Calculated properties

PbCdSeTe (R3m) / DFT-PBE / E_form: -0.42 eV atom⁻¹
CrMo₃N₄ (P3̄m1) / DFT (LDA) (remark: doubtful: it includes the strain energy of another functional's geometry) / E_form: -0.86 eV atom⁻¹